Simulation summary

Formula & Symmetry & Case & Functional & Remark & Result \\
\hline
one gallium atom incorporated on the tantalum sublattice of TaSi2 at 3.3 Å below the silicon-terminated (10-12) face & - & - & r2SCAN+rVV10 on rescaled rev-vdW-DF2 geometries & the same calculation in rev-vdW-DF2 missed its lab check on pure metals & substitution energy (Ga taken from gaseous GaH3 minus 3/2 H2, Ta returned to solid Ta) 2.17 eV; segregation energy (from the like site 4.2 Å deep, negative if this site is favored) -0.54 eV \\
m-HfO2(-111)-supported Ag_4 cluster (bare support) & - & lowest-energy non-flat-lying structure & r2SCAN+rVV10 & - & shortest Ag-Ag distance within the cluster 2.57 Å; shortest distance to a surface O atom 2.19 Å; net Bader charge on the cluster 0.08 e; net Hirshfeld spin moment on the cluster 0.0 μB; adhesion energy against the free cluster frozen in this shape (positive if bound) 2.95 eV \\
amorphous Al2O3 with 7.2 OH per nm² & - & C atom (bonded to H, N and C; one of 2 alike) of intact adsorbed pyridine, coverage 0.90 per nm² & r2SCAN on r2SCAN+rVV10 geometries & one small patch, and a learned potential made the glass; the surface is metastable, as it has a lower form; less sure, as electrons probably drifted into a level that the hole pulls down & Bader charge of C (with the core hole, counting its charge) -0.69 e; adsorbate's gain of Bader electrons with the core hole (which overstates the charge transfer) 0.12 \\
hexagonal ZnO (P63mc) with Ti substituting for 2.78% of the Zn atoms (1.2×10²¹ cm⁻³) & - & periodic neutral impurities, r2SCAN lattice of the undoped host, spin-orbit coupling neglected & DFT-r2SCAN & not checked against measurements; one dopant per cell can't show mixed charge states & number of free electrons per dopant 2 \\
gaseous CF3CN & - & name: trifluoroacetonitrile & binary-encounter-Bethe (BEB) theory on Hartree-Fock orbitals with an ωB97M-V threshold & - & peak total electron-impact ionization cross section 6.67 Å² \\
clean (100) surface of TiN & - & reaction Hf(NMe2)4 → C8H23HfN4* + H* (by C-H scission, on the surface's metal atoms; Hf(NMe2)4 = tetrakis(dimethylamido)hafnium) at a full inhibitor layer of butanal (bound by butanal → C4H7O* + ½ H2; 5.6 per nm²), less one molecule per cell,, cell footprint 1.78 nm², gas pressure set to 10 Pa & transition-state theory on r2SCAN+rVV10 & not checked against measurements; a higher saddle may lie on the way; an unconfirmed saddle; with estimated vibrations & Arrhenius activation energy of the reaction from the adsorbed state (250 °C) 2.26 eV; log10 of the prefactor of the reaction from the adsorbed state in s⁻¹ (250 °C) 7.8; log10 of the rate constant of the reaction from the adsorbed state in s⁻¹ (250 °C) -13.9; log10 of the reverse rate constant in s⁻¹ (250 °C) 12.3; log10 of the reaction probability per collision (250 °C) -26.1 \\
the reaction Sc(N(CH3)2)3* + H* → Sc(N(CH3)2)2* + HN(CH3)2* on Al/Sc-terminated Al3Sc(111) & - & - & rev-vdW-DF2 & the saddle is only one stage's, and another may be higher; DFT didn't follow the whole path & Sc-N distance in the transition state (breaking bond) 2.13 Å; N-H distance in the transition state (forming bond) 1.54 Å; magnitude of the transition state's imaginary frequency (rigid slab) 1045 cm-1; net Bader charge on the adsorbate in the transition state -0.51 e; zero-point correction to the forward barrier -0.03 eV \\
gas-phase ligand exchange Ni(CH2CHCH2)Cp + AlCl3 → Ni(CH2CHCH2)Cl + AlCpCl2 & - & - & ωB97X-D3(BJ) & - & transition-state entropy at 298 K and 1 bar (relative to the separated reactants, singlet path, step 1 of 2) -180.3 J/(mol K); zero-point contribution to the transition-state enthalpy (relative to the separated reactants, singlet path, step 1 of 2) 2.0 kJ/mol \\
gaseous GeMe(NH2)3 & - & name: triamino(methyl)germane & ωB97M-V without VV10//ωB97X-D3(BJ) & not checked against measurements & mean static electronic polarizability 10.5 Å³ \\
monoclinic Li4Ba3Sn8 & C2/m & r²SCAN geometry, b < c < a setting & DFT-PBEsol & - & product ρλ of resistivity and mean free path (constant mean free path, from the conductivity's mean over directions) 69.1 ×10⁻¹⁶ Ω m² \\
methylated amorphous SiO2 as a model for SiOCH, with 2.8 Si–CH3 nm⁻² and 1.4 OH nm⁻² & - & reaction O-H* + SiMe2(tBu)(NMe2) → O-SiMe2(tBu)* + HNMe2 (SiMe2(tBu)(NMe2) = (tert-butyl)(dimethylamino)dimethylsilane), simulation cell cross-section 1.45 nm² & optB88-vdW//r2SCAN+rVV10 & not checked against measurements; one patch of a glass that a learned potential made; the slab may have a lower form & reaction energy (from the separated reactants to the adsorbed products) -1.69 eV; reaction energy (from the separated reactants to the separated products) -1.14 eV; desorption energy of the gaseous product 0.55 eV \\
amorphous InGaZnO4 (a-InGaZnO4) & - & O atom (bonded to 1 Ga and 3 Zn; 3.41 Å from the defect) at interstitial H (charge -1; as a hydroxyl; nearest metals Zn at 2.3 Å, Ga at 2.4 Å, Zn at 2.6 Å, Ga at 2.7 Å and Zn at 2.7 Å) & HSE06 on r2SCAN geometries & such values missed their lab check; a learned potential made the glass; the structure isn't a minimum in HSE06; it may ionize in a larger cell; metals trap two of the electrons, and in HSE06 such forms are almost never as stable as charge +1; includes a lasting rearrangement of the glass & quadrupole coupling C_Q of ¹⁷O 3.01 MHz \\
TaRhTe4 & Pmn21 & r2SCAN structure, axes a < b < c & HSE06 + Boltzmann transport with a constant mean free path & the same calculation in r2SCAN missed its lab check; without dispersion, so weakly bound layers or chains may lie too far apart; its Fermi surface is small, so slight doping could change this greatly; this method found a gap on its coarse mesh, which may be false; so anisotropic that a polycrystal's value can lie far from the mean & ordinary weak-field Hall coefficient at 295 K (negative if electron-like) (field along a) 568 ×10⁻¹⁰ m³/C; ordinary weak-field Hall coefficient at 295 K (negative if electron-like) (field along b) 89.8 ×10⁻¹⁰ m³/C; ordinary weak-field Hall coefficient at 295 K (negative if electron-like) (field along c) -76.8 ×10⁻¹⁰ m³/C; ordinary weak-field Hall coefficient at 295 K (negative if electron-like) (averaged over directions) 194 ×10⁻¹⁰ m³/C \\
cubic Pt3Bi2S2 & I213 & geometry optimized at the r²SCAN level & DFT-HSE06 & - & ballistic conductance per area (across the (001) plane) 0.206 ×10¹⁵ S/m²; ballistic conductance per area (across the (110) plane) 0.203 ×10¹⁵ S/m²; ballistic conductance per area (across the (111) plane) 0.206 ×10¹⁵ S/m² \\
adsorbed TiBr4 on the Si0.5Ge0.5(100)-2×1 surface with singly H-terminated dimers (one H per dimer atom) & - & molecular adsorption, coverage 0.82 nm⁻² & RPBE-D3//r2SCAN+rVV10 & not checked against measurements; one random arrangement of the alloy & adsorption energy (negative if bound) -0.50 eV \\
interstitial hydrogen in amorphous indium zinc oxide (In:Zn = 1:2) & - & average over sites & DFT-HSE06 & a learned potential made the glass; not checked against measurements; the RPA puts such levels lower in energy; some of its traps are shallow in r2SCAN, and may ionise in a larger cell & transition level below conduction band (+1/-1) -0.95 eV; transition level below conduction band (+1/-1, after any downhill hop at each charge) -0.95 eV; transition level below conduction band (+1/-1, counting only the hydride at -1) -1.13 eV \\
clean Si0.75Ge0.25(001)-(2×1) at the in-plane lattice constant of Si (−1.0% strain) & - & reaction AsH3(g) → AsH2* + H* (dissociative adsorption) at the two atoms of one dimer (bare Si and bare Si), periodic surface cell, 2.36 nm² & transition-state theory on RPBE//r2SCAN+rVV10 & r2SCAN+rVV10 missed its lab check on barriers; one random arrangement of the alloy & log10 of the rate of crossing the barrier in s⁻¹ (from the gas at 1 Torr, per free site, 400 °C) 0.6; log10 of the rate of crossing the barrier in s⁻¹ (from the gas at 1 Torr, per free site, 600 °C) 1.1; log10 of the rate of crossing the barrier in s⁻¹ (from the gas at 1 Torr, per free site, 800 °C) 1.4; log10 of the rate of crossing the barrier in s⁻¹ (from the gas at 1 Torr, per free site, 1000 °C) 1.7; log10 of the rate constant of crossing the barrier in s⁻¹ (from the adsorbed state, 400 °C) 8.6; log10 of the rate constant of crossing the barrier in s⁻¹ (from the adsorbed state, 600 °C) 9.6 \\
B82-Zr2Al & P63/mmc & r2SCAN structure & LAK & - & product ρλ of resistivity and mean free path (constant mean free path, along a) 16.1 ×10⁻¹⁶ Ω m²; product ρλ of resistivity and mean free path (constant mean free path, along c) 9.36 ×10⁻¹⁶ Ω m²; product ρλ of resistivity and mean free path (constant mean free path, from the conductivity's mean over directions) 13.0 ×10⁻¹⁶ Ω m² \\
wurtzite-type AlN with antimony substituted on 33.3% of the cation sites & - & σ = 0, monodomain, single SQS configuration, Al32Sb16N48 & DFT-r2SCAN & not checked against measurements; the gap is narrow, which makes responses unsure & elastic constant C11 242 GPa; elastic constant C12 94 GPa; elastic constant C13 79 GPa; elastic constant C33 258 GPa; elastic constant C44 74 GPa \\
H-covered InP(001), 2×2 reconstructed & - & reaction In(CH3)3(g) + H* → In(CH3)2* + CH4(g) (exchange with a surface group; the molecule's C atom bonds to the surface group's H atom, and the rest of the molecule stays on the surface) at a surface P atom, a single H on every dimer, surface cell of 1.39 nm² & rev-vdW-DF2//r2SCAN+rVV10 & not checked against measurements; includes a rearrangement after desorption & desorption energy of the gaseous product -0.38 eV \\
Si3N4 & - & recoiling Si atom, β-Si3N4 structure, bonded to 4 N, 182-atom cell at 0 K, kicked along [-0.11 -0.13 0.24 1], 23° from pointing at a bonded neighbour, on a line that passes 0.7 Å from the N atom 1.6 Å ahead & r2SCAN molecular dynamics & - & greatest kinetic energy of any other atom (after a recoil of 11.9 eV) 4.0 eV; greatest kinetic energy of any other atom (after a recoil of 17.2 eV) 6.1 eV; greatest kinetic energy of any other atom (after a recoil of 20.6 eV) 7.5 eV; greatest kinetic energy of any other atom (after a recoil of 24.8 eV) 9.2 eV; greatest kinetic energy of any other atom (after a recoil of 29.7 eV) 11.2 eV; greatest kinetic energy of any other atom (after a recoil of 35.7 eV) 13.5 eV \\
a free-standing (101) film of 4 cation layers cut from anatase (I41/amd) TiO2 & - & at +2% biaxial strain, bare & HSE06 on r2SCAN+rVV10 geometries & not checked against measurements & surface energy (mean of both faces, relative to the equally strained crystal) 0.64 J/m2; magnitude of the difference between its faces' vacuum levels 0.00 eV \\
gaseous TiCl3(O2CH) & - & name: trichloro(formato)titanium & binary-encounter-Bethe (BEB) theory on Hartree-Fock orbitals with an ωB97M-V threshold & not checked against measurements; Hartree-Fock's electronic state may differ from DFT's & peak total electron-impact ionization cross section 15.5 Å²; electron energy at the peak of the ionization cross section 82 eV \\
clean molybdenum (110) surface & - & reaction MoO2(acac)2 → C10H13MoO6* + H* (by C-H scission; MoO2(acac)2 = bis(acetylacetonato)dioxomolybdenum) at a full inhibitor layer of (dimethylamino)trimethylsilane (bound by SiMe3(NMe2) → SiC5H14N* + ½ H2; 2.0 per nm²), cell footprint 1.54 nm², gas pressure set to 10 Pa & transition-state theory on r2SCAN+rVV10 & not checked against measurements; a higher saddle may lie on the way; an unconfirmed saddle; the inhibitors move aside, over an unknown barrier; with estimated vibrations & log10 of the net rate per site in s⁻¹, ignoring competing reactions (150 °C) 4.2; log10 of the net rate per site in s⁻¹, ignoring competing reactions (250 °C) 4.1; log10 of the net rate per site in s⁻¹, ignoring competing reactions (350 °C) 4.1 \\
Ge3≡Ge• dangling bond near the Al2O3/Ge(001) interface & - & 0.6 Å into the Ge from interface 2, the lower (001) face of Ge against Al2O3, total charge +1, reaction: Ge-H + H in a bond of the channel → bare Ge + H2 & DFT-r2SCAN & one path at one site in one model; an end point may not be fully relaxed; more than one step, with one saddle converged; the path dips below its start; the path dips below its end; the reactants have a lower arrangement; only H's modes are counted; not checked against measurements & zero-point correction to the forward barrier (with hydrogen) -0.070 eV; zero-point correction to the forward barrier (with deuterium) -0.049 eV; zero-point correction to the reverse barrier (with hydrogen) -0.074 eV; zero-point correction to the reverse barrier (with deuterium) -0.053 eV; zero-point correction to the reaction energy (with hydrogen) 0.005 eV; zero-point correction to the reaction energy (with deuterium) 0.003 eV \\
near-interface Si dangling bond (three Si–C back bonds) in SiO2/4H-SiC(11-20) after H addition & - & 0.8 Å into the 4H-SiC from interface 1 & DFT-r2SCAN & one site in one model; a lower structure may be missing; the same calculation in HSE06 missed its lab check & binding energy (positive if bound) relative to a free H atom (charge +1 before and after) 2.60 eV; binding energy (positive if bound) relative to a free H atom (charge 0 before and after) 3.90 eV; binding energy (positive if bound) relative to a free H atom (Fermi level at the VBM of 4H-SiC) 2.79 eV; binding energy (positive if bound) relative to a free H atom (Fermi level at mid-gap of 4H-SiC) 3.90 eV; binding energy (positive if bound) relative to a free H atom (Fermi level at the CBM of 4H-SiC) 3.72 eV \\
W(110) with a half-monolayer (2×1) array of O adatoms in 3-fold hollow positions & - & reaction Hf(NMe2)4 → Hf(NMe2)3* + NMe2* (dissociative adsorption), periodic surface cell, 1.13 nm² & r2SCAN+rVV10 & crowded by its periodic images; the saddle covers only a later part of the step & Bader charge of the reacting Hf atom at the transition state 2.50 e; Bader charge of the reacting N atom at the transition state -1.21 e \\
amorphous In-Ga-Zn oxide (In:Ga:Zn = 10:1:1) & - & Ga atom (bonded to 5 O at 1.86 to 2.12 Å), defect-free, quenched sample 1 & LAK on r2SCAN geometries & such values missed their lab check; a learned potential made the glass & quadrupole coupling C_Q of ⁷¹Ga -22.3 MHz \\
clean ruthenium (0001) surface & - & tetrakis(tert-butoxo)hafnium adsorbed on a full inhibitor layer of trimethoxy(propyl)silane (bound by Si(nPr)(OMe)3 → SiC6H15O3* + ½ H2; 1.9 per nm²), simulation cell cross-section 1.57 nm² & transition-state theory on optB88-vdW//r2SCAN+rVV10 & not checked against measurements; with estimated vibrations & Arrhenius activation energy of molecular desorption (250 °C) 1.22 eV; log10 of the rate constant of molecular desorption in s⁻¹ (150 °C) 6.3; log10 of the rate constant of molecular desorption in s⁻¹ (250 °C) 9.1; log10 of the rate constant of molecular desorption in s⁻¹ (350 °C) 11.0 \\
amorphous multicomponent oxide with In, Ga and Zn cations in a mole ratio of 1:1:4 & - & O atom (bonded to 1 In and 3 Zn; 3.10 Å from the defect) at an O vacancy holding two H (charge 0; as two H on metals; the missing O was bonded to 4 Zn; nearest metals Zn at 1.9 Å, Zn at 2.0 Å, Zn at 2.1 Å, Zn at 2.1 Å and Zn at 3.7 Å) & HSE06 on r2SCAN geometries & such values missed their lab check; a learned potential made the glass; includes a lasting rearrangement of the glass & quadrupole coupling C_Q of ¹⁷O -2.65 MHz \\
TiI4* on Al-terminated Al3Ti(110) & - & - & RPBE//rev-vdW-DF2 & the same calculation in rev-vdW-DF2 missed its lab check & adsorption energy (negative if bound) -1.05 eV; formation energy (against Ti(s), HI(g) and H2(g)) -5.42 eV \\
pair of Ru(0001) electrodes separated by amorphous HfO2 & - & O atom (bonded to 3 Hf at 2.15 to 2.20 Å and 1 Ru at 2.17 Å; 2.2 Å into the amorphous HfO2 from the electrode's outer plane) in a stack & PBEsol ΔSCF on r2SCAN geometries & atoms' shifts narrowly missed their lab check; one small model of the interface; the stack has a lower, rebuilt form; the oxide's binding energies are probably too high & core-level O 1s binding energy (from the Fermi level, calibrated to one measured line) 530.49 eV \\